DFT results

An In atom (bonded to 5 O; 4.00 Å from the defect) at interstitial H (charge -1; as H on metal; nearest metals In at 1.8 Å, Zn at 2.0 Å, Zn at 2.5 Å, Ga at 3.2 Å and Zn at 3.2 Å) in melt-quenched amorphous InGaZnO$_{4}$ (quench rate 270 K/ps) was studied in LAK on r²SCAN geometries (remark: such values missed their lab check, which had only other elements; a learned potential made the glass; usually not the lowest form at this charge; includes a lasting rearrangement of the glass), where its quadrupole coupling constant C_Q of ¹¹⁵In equals 350 MHz.